Calculated properties

Crystal, Space group, Case, Theory, Remark, Result
K2PbHfTe4, P2/m, at 2 GPa, PET-OMAD-S (machine-learned potential), without LO-TO splitting, ω_max(Γ) 173 1/cm
Sn2SSeTe2, P3m1, -1% biaxial strain in the (0001) plane, rVV10, doubtful: it relaxed to a cell whose proportions differ from the given one's by over 8%, "N(E) within ~0.2 eV of EF 0.420 states/eV per atom; E(ε) − E(0) 1.090 meV/atom; average in-plane normal stress (+ tensile, − compressive) -0.491 GPa"
WCoRu, Imm2, -, WC, -, N(E) within ~0.2 eV of EF 1.302 states/eV per atom; average Fermi velocity 2.816 10⁵ m/s; spin polarization around the Fermi energy -23.30 %; largest single-site spin moment (m_max) 1.087 Bohr magnetons
Sn4Ge7Si, P3m1, "-3% biaxial strain in the (0001) plane, other dimensions held", MACE-MPA-0 (machine-learned potential), without LO-TO splitting, ω_max(Γ) 341 1/cm
InSiO₃, P3̄1m, -, PBEsol, -, volume 14 Å^3/atom
InScO₃, R32, -, vdW-DF, -, calculated bandgap energy 3.1 eV
AlNbO₄, F4̄3m, at 2 GPa, HSE06+BSE, -, EX (lowest bright state) 4.185 eV; refractive index at λ = 589 nm from the Bethe–Salpeter equation 1.615
Cu₂SbPS₈, C2, -, HISS, -, calculated bandgap energy 1.9 eV
MoAlB₄, P6/mmm, -, r2SCAN, -, cell parameter a 2.969 Å; unit-cell edge length c 6.744 Å; volumetric mass density 5.358 g/cm^3; average nearest-neighbor distance 1.945 Å
V₈Au, I4/mmm, (001) in-plane biaxial strain of +1%, PBEsol, -, "N(E) within ~0.2 eV of EF 1.001 states/eV per atom; E(ε) − E(0) 2.362 meV/atom; average in-plane normal stress (+ tensile, − compressive) 2.904 GPa"
Li₂B₂ZrO₆, R3̄m, -, LDA, doubtful: it includes the strain energy of another functional's geometry, enthalpy of formation -2.8 eV atom⁻¹
B₂NSb, R3m, -, PBEsol, -, volume 12 Å^3/atom
Mg2Pd2Ga, Immm, -, BEEF-vdW, -, volume 18 Å^3/atom
SrGa₂O₄, P2₁, fixed SrAl₂O₄ cell, PBEsol, without LO-TO splitting, ω_max(Γ) 800 1/cm
W₂CrFe, Fm3̄m, fixed Ta₂CrFe cell, v2-sregTM, -, total magnetic moment per atom 0.5 μ_B/atom
Si₂CGe, Pmm2, -2.25% [010] uniaxial strain, LDA, -, N(E) within ~0.2 eV of EF 0.119 states/eV per atom